Calculated properties

When Fe2CoPt3 (P2/m) is calculated with HSE06, the calculated band gap is 0.00 eV.

We ran AM05 on Sr2LuInTe4 (#10) (external pressure of 2 GPa) and found that its calculated band gap is 0.00 eV.

We ran PBEsol on BaRhSi (P213) (-2% biaxial strain in the (110) plane) and found that its calculated band gap is 0.00 eV.

When TiAgPtAl (#119) (fixed TiCoPtAl cell) is calculated with HSE06, the calculated band gap is 0.00 eV.

We ran HSE06 on Ba3SrNb2O9 (#164) (sheared by +2.25% between the [0001] and [11-20] axes) and found that its calculated band gap is 4.44 eV.

We ran r2SCAN+rVV10 on V3Co2 (#15) and found that its calculated band gap is 0.00 eV.

When InZrCu4 (#216) is calculated with HSE06, the calculated band gap is 0.00 eV.

When Na5H4F (#166) (biaxially strained by +1% in the (0001) plane, cell otherwise fixed) is calculated with LDA, the calculated band gap is 3.17 eV.

We ran LDA on PbMn2F6 (P-31m) (spins ferromagnetic) and found that its calculated band gap is 1.68 eV.

When Sn5Se6 (R-3m) (on the lattice of Sn5Te6) is calculated with SCAN+rVV10, the calculated band gap is 0.00 eV.

When TaTi3Si2 (#42) is calculated with HSE06, the calculated band gap is 0.00 eV.

We ran LAK on Ga2AlN2P (#44) and found that its calculated band gap is 0.61 eV.